W₂RuSe₄ (space group P-1, No. 2) by r2SCAN → mean net atomic charge of Ru from Bader analysis 0.18 e, mean net atomic charge of W from Bader analysis 1.09 e, mean net atomic charge of Se from Bader analysis -0.59 e
Ba6Rh2PdAu (space group R3) by r2SCAN → mean net atomic charge of Ba from Bader analysis 1.05 e, mean net atomic charge of Rh from Bader analysis -1.73 e, mean net atomic charge of Pd from Bader analysis -1.48 e, mean net atomic charge of Au from Bader analysis -1.33 e
AuFe₂Zr₆ (space group Immm, No. 71) by r2SCAN → mean net atomic charge of Zr from Bader analysis 0.99 e, mean net atomic charge of Fe from Bader analysis -1.85 e, mean net atomic charge of Au from Bader analysis -2.25 e
Nd₂GeB₂O₈ (space group Pbcn, No. 60) by r2SCAN → mean net atomic charge of Nd from Bader analysis 2.29 e, mean net atomic charge of Ge from Bader analysis 2.47 e, mean net atomic charge of B from Bader analysis 2.42 e, mean net atomic charge of O from Bader analysis -1.49 e
SnLa₅Se₄ (space group I4/m, No. 87) by r²SCAN+rVV10 → mean net atomic charge of La from Bader analysis 1.55 e, mean net atomic charge of Sn from Bader analysis -1.80 e, mean net atomic charge of Se from Bader analysis -1.49 e
InNb₃B₂ (space group P6₃/mmc, No. 194) by r2SCAN → mean net atomic charge of Nb from Bader analysis 1.23 e, mean net atomic charge of In from Bader analysis -0.54 e, mean net atomic charge of B from Bader analysis -1.58 e
copper magnesium tin selenide (space group Pmn2₁, No. 31) by r2SCAN → mean net atomic charge of Cu from Bader analysis 0.43 e, mean net atomic charge of Mg from Bader analysis 1.64 e, mean net atomic charge of Sn from Bader analysis 1.23 e, mean net atomic charge of Se from Bader analysis -0.93 e
PtCaP₂O₇ (space group Imma, No. 74) by r2SCAN → mean net atomic charge of Ca from Bader analysis 1.71 e, mean net atomic charge of Pt from Bader analysis 0.93 e, mean net atomic charge of P from Bader analysis 3.87 e, mean net atomic charge of O from Bader analysis -1.48 e
Al₂AuBa (space group R-3m, No. 166) by r2SCAN → mean net atomic charge of Ba from Bader analysis 1.15 e, mean net atomic charge of Au from Bader analysis -3.16 e, mean net atomic charge of Al from Bader analysis 1.01 e
C7H6N2S2 (space group P21/c) by r²SCAN+rVV10 → mean net atomic charge of C from Bader analysis 0.02 e, mean net atomic charge of H from Bader analysis 0.19 e, mean net atomic charge of N from Bader analysis -0.82 e, mean net atomic charge of S from Bader analysis 0.17 e
PtRhMg₄ (space group C2/m, No. 12) by r2SCAN → mean net atomic charge of Mg from Bader analysis 1.48 e, mean net atomic charge of Rh from Bader analysis -2.94 e, mean net atomic charge of Pt from Bader analysis -2.98 e
HfSc₃ (space group Imm2, No. 44) by r2SCAN → mean net atomic charge of Sc from Bader analysis 0.90 e, mean net atomic charge of Hf from Bader analysis -2.70 e
SnPt₄Sr (space group F-43m, No. 216) by r2SCAN → mean net atomic charge of Sr from Bader analysis 1.38 e, mean net atomic charge of Pt from Bader analysis -0.53 e, mean net atomic charge of Sn from Bader analysis 0.73 e
CrCaF₅ (space group P2₁2₁2₁, No. 19) by r²SCAN+U → mean net atomic charge of Ca from Bader analysis 1.72 e, mean net atomic charge of Cr from Bader analysis 2.06 e, mean net atomic charge of F from Bader analysis -0.76 e
BiPt₈Sr₃ (space group R3m, No. 160) by r2SCAN → mean net atomic charge of Sr from Bader analysis 1.39 e, mean net atomic charge of Pt from Bader analysis -0.59 e, mean net atomic charge of Bi from Bader analysis 0.57 e
Ba3CuSn3 (space group C2/m) by r2SCAN → mean net atomic charge of Ba from Bader analysis 1.22 e, mean net atomic charge of Cu from Bader analysis -0.43 e, mean net atomic charge of Sn from Bader analysis -1.07 e
Ni₃La₇ (space group P6₃mc, No. 186) by r2SCAN → mean net atomic charge of La from Bader analysis 0.68 e, mean net atomic charge of Ni from Bader analysis -1.58 e
Pd₃Sr₄Ge (space group Pmm2, No. 25) by r2SCAN → mean net atomic charge of Sr from Bader analysis 1.31 e, mean net atomic charge of Pd from Bader analysis -1.36 e, mean net atomic charge of Ge from Bader analysis -1.16 e
Pd₄Ni₃Co (space group C2/m, No. 12) by r2SCAN → mean net atomic charge of Co from Bader analysis 0.51 e, mean net atomic charge of Ni from Bader analysis 0.25 e, mean net atomic charge of Pd from Bader analysis -0.32 e
Y₄SbPSe₂ (space group P2/m, No. 10) by r²SCAN+rVV10 → mean net atomic charge of Y from Bader analysis 1.75 e, mean net atomic charge of Sb from Bader analysis -1.81 e, mean net atomic charge of P from Bader analysis -2.07 e, mean net atomic charge of Se from Bader analysis -1.56 e
C₄H₁₀BrNO (space group P2₁/c, No. 14) by r²SCAN+rVV10 → mean net atomic charge of C from Bader analysis 0.39 e, mean net atomic charge of H from Bader analysis 0.14 e, mean net atomic charge of O from Bader analysis -1.12 e, mean net atomic charge of N from Bader analysis -1.12 e, mean net atomic charge of Br from Bader analysis -0.75 e
Sc₃CSb (space group Pm-3m, No. 221) by r2SCAN → mean net atomic charge of Sc from Bader analysis 1.49 e, mean net atomic charge of C from Bader analysis -2.38 e, mean net atomic charge of Sb from Bader analysis -2.10 e
ScHCl (space group R-3m, No. 166) by r²SCAN+rVV10 → mean net atomic charge of Sc from Bader analysis 1.64 e, mean net atomic charge of H from Bader analysis -0.89 e, mean net atomic charge of Cl from Bader analysis -0.74 e
La2CoP (space group Amm2) by r2SCAN → mean net atomic charge of La from Bader analysis 1.22 e, mean net atomic charge of Co from Bader analysis -0.84 e, mean net atomic charge of P from Bader analysis -1.61 e